Calculated properties

crystal	space group	system	method	remark	result
fcc-Rh GB Σ17(410) (symmetric tilt about [001])	-	-	PBEsol + Landauer transport	the same calculation in r2SCAN missed its lab check	AR 0.414 fΩ m²; 1 − T̄ (T̄ = mean electron transmission probability) 49.4 %; Landauer conductance divided by cross-sectional area 1.191 ×10¹⁵ S/m²
gas-phase reaction PH2(vinyl) → PH + C2H4	-	-	transition-state theory on ωB97M-V//PBE0-D3(BJ)	not checked against measurements; spin-contaminated; the products need a change of spin	lg(k∞/s⁻¹) at T = 200 °C -11.3; lg(k∞/s⁻¹) at T = 300 °C -7.0; lg(k∞/s⁻¹) at T = 400 °C -3.9
amorphous 4:1:1 indium-gallium-zinc oxide	-	O atom (bonded to 4 In; 3.46 Å from the defect) at interstitial H (charge -1; as a hydroxyl; nearest metals Ga at 2.4 Å, In at 2.6 Å, In at 2.7 Å, In at 2.8 Å and In at 3.2 Å)	r2SCAN	not checked against measurements; a learned potential made the glass; metals trap two of the electrons, and in HSE06 such forms are almost never as stable as charge +1; includes a lasting rearrangement of the glass; without the cell's charged background, about 0.2 eV higher per unit of positive charge; with the core hole its sign may differ	O 1s XPS binding energy shift (initial-state approximation) referenced to the mean of all O sites in the defect-free film 0.10 eV; initial-state O 1s core-level binding energy shift relative to the same atom in the defect-free structure -0.08 eV
Mo dissolved interstitially in a-SiCN:H with 39% H	-	net charge +3, Fermi energy at midgap, cell average over ground-state sites	r2SCAN	not checked against measurements; the glass is a bond-switching model; the glass settled further in some cells	solution energy with respect to elemental bulk Mo 7.74 eV; formation energy with μ_Mo set to the energy of an isolated Mo atom 2.13 eV
reaction Al(MeCp)I* → Al(MeCp)* + I* on Al/Sc-terminated Al3Sc(111)	-	-	rev-vdW-DF2	this method puts whole depositions too far uphill; an adsorbate has partly split	surface reaction energy ΔE, each adsorbate in its own cell -0.20 eV
pristine (0001) facet of Ru	-	ordered monolayer of the phosphonic acid C4H11O3P (R-PO(OH)2 → RPO3H* + ½ H2, R = butyl), surface density 3.17 molecules per nm², 1 in each cell	rev-vdW-DF2	-	count of tail torsion angles in the gauche state 0 per cell; mean count of surface attachment bonds 3 per molecule; average O(molecule)–Ru(surface) bond distance 2.25 Å
4H-SiC	P63mc	vacancy of Si next to interstitial O, 4H polytype, charge -1, spin 1/2, on the hexagonal site of Si, about Cs symmetry, nucleus: Si with 4 C at 1.82 to 1.89 Å, 1.82 Å from the atom with the most spin, mean of 2 alike	DD-PBE0 on HSE06 geometries	-	spin density integrated over the atom's Voronoi cell 0.014 electrons
clean (001) surface of C54-TiSi2	-	reaction HfCl4 → HfCl3* + Cl* at a full inhibitor layer of acetylacetone (enol) (bound by Hacac → C5H7O2* + H*; 2.6 per nm²), 1.57 nm² surface unit cell	r²SCAN+rVV10	not checked against measurements; an unconfirmed saddle; other bonds change too; the inhibitors move aside, over an unknown barrier; the slab has a lower form	apparent activation energy relative to the separated reactants 0.34 eV; ΔE‡ (from the adsorbed state) 0.89 eV; E_TS(inhibited) − E_TS(uninhibited), each at its best site 3.74 eV